DFT results

- BP (F-43m) at a substitutional Se doping level of 6.7×10²⁰ cm⁻³ (P-site dopant fraction x = 1.56%), neutral dopants in a periodic supercell, undoped r2SCAN lattice parameters, without SOC: TASK on r2SCAN geometries (remark: not checked against measurements) theoretical Eg (undoped host) 1.479 eV
- GaAs (F-43m) with Ca on 6.25% of the Ga sites (1.4×10²¹ cm⁻³), periodic array of neutral dopants, at the undoped r2SCAN lattice, no spin-orbit coupling: TASK on r2SCAN geometries (remark: not checked against measurements) theoretical Eg (undoped host) 1.537 eV
- 3C-SiC:O (F-43m, [O] = 3.0×10²¹ cm⁻³, 6.25% of Si sites), ordered neutral dopants, lattice constants fixed at pristine r2SCAN values, dopant site symmetry mm2, SOC neglected: HSE06 on r2SCAN geometries (remark: not checked against measurements) theoretical Eg (undoped host) 2.223 eV
- Si3Ge (P-4m2) doped with lead to 3.8×10²⁰ cm⁻³ (1.04% of the silicon sites), ordered alloy host, neutral periodic dopants, site surrounded by 2 Si and 2 Ge, undoped r2SCAN lattice kept, Wyckoff site symmetry mm2, no SOC: HSE06 on r2SCAN geometries (remark: not checked against measurements) theoretical Eg (undoped host) 0.905 eV
- AlN (P63mc) at a doping level of 3.0×10²¹ cm⁻³ (6.25% substitution of Al by Si), ordered neutral dopants, r2SCAN lattice parameters of the pristine host, site symmetry 3m, spin-orbit coupling neglected: HSE06 on r2SCAN geometries (remark: not checked against measurements) theoretical Eg (undoped host) 5.584 eV
- P3̅m1 HfS2 with N at 1.7×10²¹ cm⁻³ on 5.56% of S sites, layered bulk crystal, periodic neutral dopants, pristine r2SCAN+rVV10 cell, no SOC: LAK on r2SCAN+rVV10 geometries (remark: not checked against measurements) theoretical Eg (undoped host) 1.618 eV
- wurtzite CdS (P63mc) with Br on 2.78% of the S sites (5.5×10²⁰ cm⁻³), periodic array of neutral dopants, at the undoped r2SCAN+rVV10 lattice, no spin-orbit coupling: r²SCAN (remark: not checked against measurements) theoretical Eg (undoped host) 1.659 eV
- MgZnO2 (Pmc21) with Mo on 12.5% of the Zn sites (2.6×10²¹ cm⁻³), ordered alloy, periodic array of neutral dopants, at the undoped r2SCAN lattice, site symmetry m, no spin-orbit coupling: r²SCAN (remark: not checked against measurements) theoretical Eg (undoped host) 2.657 eV
- AlSb (F-43m) with a substitutional carbon concentration of 1.1×10²¹ cm⁻³ (6.25% of the aluminum sublattice), neutral dopants in a periodic supercell, lattice constants fixed at the undoped r2SCAN+rVV10 values, without SOC: r²SCAN (remark: not checked against measurements) theoretical Eg (undoped host) 1.469 eV
- anatase TiO2 (I41/amd) with Ge on 1.56% of the Ti sites (4.6×10²⁰ cm⁻³), periodic array of neutral dopants, at the undoped r2SCAN lattice, no spin-orbit coupling: TASK on r2SCAN geometries (remark: not checked against measurements) theoretical Eg (undoped host) 2.993 eV, theoretical HOMO–LUMO gap of the doped supercell over the sampled k-points 3.007 eV
- yttrium-doped c-SrTiO3 (Pm-3m) (Y on 12.5% of Sr sites, 2.1×10²¹ Y atoms per cm³), neutral dopants in a periodic supercell, undoped r2SCAN lattice parameters, without SOC: HSE06 on r2SCAN geometries (remark: not checked against measurements) theoretical Eg (undoped host) 3.307 eV
- BAs (F-43m) with a substitutional carbon concentration of 2.3×10²¹ cm⁻³ (6.25% of the boron sublattice), neutral dopants in a periodic supercell, undoped r2SCAN lattice parameters, without SOC: TASK on r2SCAN geometries (remark: not checked against measurements) theoretical Eg (undoped host) 1.579 eV
- cubic SrTiO3 (Pm-3m) with F on 2.08% of the O sites (1.0×10²¹ cm⁻³), periodic array of neutral dopants, at the undoped r2SCAN lattice, no spin-orbit coupling: HSE06 on r2SCAN geometries (remark: not checked against measurements) theoretical Eg (undoped host) 3.306 eV
- BP (F-43m) with a substitutional oxygen concentration of 2.7×10²¹ cm⁻³ (6.25% of the phosphorus sublattice), ordered neutral dopants, r2SCAN lattice parameters of the pristine host, site symmetry 3m, spin-orbit coupling neglected: HSE06 on r2SCAN geometries (remark: not checked against measurements) theoretical Eg (undoped host) 1.964 eV